Simulation summary

According to r2SCAN+U+rVV10, KLiVCl6 in No. 5 has an other spins edge below the valence band top of 0.54 eV and an other spins edge above the conduction band bottom of 0.84 eV.
According to r2SCAN+U, TlCdMoF6 in No. 163 has an electron mass (in the ab plane) of 0.69 m_e and an electron mass (along c) of 0.77 m_e.
At the r²SCAN level, LaPd6Au in P4/mmm shows a shear modulus of 36.1 GPa, a Young's modulus of 99.8 GPa, a Poisson ratio of 0.38, a density of 11.9 g/cm³, a hydrostatic bulk modulus of 140 GPa and a universal anisotropy index of 2.0.
At the r²SCAN level, FeRhIrGa in No. 216 shows a states at the Fermi level of 0.53 per eV per atom.
According to r2SCAN+U+rVV10, InVI4 in No. 12 has a mean Bader charge (In) of 0.87 e, a mean Bader charge (V) of 1.24 e and a mean Bader charge (I) of -0.53 e.
At the r²SCAN level, CaNi2Si in No. 59 shows an absorption of a small sphere in water (400 to 700 nm) of 23 μm²/μm³ and an absorption of a small sphere in water (700 to 1350 nm) of 4.5 μm²/μm³.
At the r²SCAN level, V5In in No. 65 shows a shear modulus of 78.4 GPa, a Young's modulus of 197 GPa, a Poisson ratio of 0.25, a density of 6.86 g/cm³, a hydrostatic bulk modulus of 132 GPa and a universal anisotropy index of 0.36.
At the r²SCAN level, HfCoSn in No. 216 shows a calculated band gap with spin-orbit coupling of 0.00 eV.
According to r2SCAN+rVV10, C6H8N2O2 in P-1 has an electron mass (at 2° from a) of 2.1 m_e, an electron mass (at 4° from the normal to the ac plane) of 21 m_e and an electron mass (at 7° from c) of 44 m_e.
According to r²SCAN, PuRu3C in Pm-3m has a volume of 14.3 Å³/atom.
According to r²SCAN, Ag3RuBr2F6 in C2/m has a formation energy of -1.39 eV/atom.
According to r²SCAN, Ni2AuSn in Pmmn has a resistivity times mean free path along worst axis of 9.60 ×10⁻¹⁶ Ω m².